{"formula": "La3MnGaS7", "sg": "P6_3, no. 173", "xc": "r²SCAN", "bulk modulus K [GPa]": 60}
{"formula": "Ti4Sb2O11", "sg": "C2/c, no. 15", "xc": "r²SCAN", "bulk modulus K [GPa]": 118}
{"formula": "AsSeS5", "sg": "P1", "xc": "r2SCAN+rVV10", "bulk modulus K [GPa]": 9}
{"formula": "Na2PbI4", "sg": "Cmmm, no. 65", "xc": "r2SCAN+rVV10", "bulk modulus K [GPa]": 15}
{"formula": "CuTaO3", "sg": "R-3c, no. 167", "xc": "r²SCAN", "bulk modulus K [GPa]": 236}
{"formula": "LaVSb3", "sg": "Pbcm, no. 57", "xc": "r2SCAN+rVV10", "bulk modulus K [GPa]": 71}
{"formula": "Ti6CoAs2", "sg": "P-62m", "xc": "r²SCAN", "bulk modulus K [GPa]": 146}
{"formula": "Ba4Nb2WO12", "sg": "R-3m, no. 166", "xc": "r²SCAN", "bulk modulus K [GPa]": 114}
{"formula": "LiEr3Ir2", "sg": "P-3m1, no. 164", "xc": "r²SCAN", "bulk modulus K [GPa]": 105}
{"formula": "Hf3Pd5", "sg": "P4/mmm, no. 123", "xc": "r²SCAN", "bulk modulus K [GPa]": 171}
{"formula": "Ag8Al", "sg": "I4/mmm, no. 139", "xc": "r²SCAN", "bulk modulus K [GPa]": 106}
{"formula": "YThPd2", "sg": "Pmc2_1, no. 26", "xc": "r²SCAN", "bulk modulus K [GPa]": 99}